r²SCAN+SOC gives gallium-site boron (B<sub>Ga</sub>) (site 2 of 2) in hexagonal gallium sesquisulfide (substitution level 1/12) a substitution energy of 1.34 eV.
DFT (r2SCAN) gives a (0 1 0) slab of güggenite (MgCu<sub>2</sub>O<sub>3</sub>) (4.7 Å thick film) (remark: doubtful: it includes the strain energy of another functional's geometry) a specific surface energy of 1.57 J/m2.
DFT (r2SCAN) gives the Pt<sub>7</sub>ZnSi<sub>2</sub>(1 0 0) surface (space group No. 139) (3.9 Å thick film) a specific surface energy of 1.84 J/m2.
hybrid DFT (HSE06) gives the Ca<sub>2</sub>Cu<sub>2</sub>Ga(1 0 0) surface (space group No. 71) (4.2 Å thick film) a calculated band-gap energy of 0.00 eV.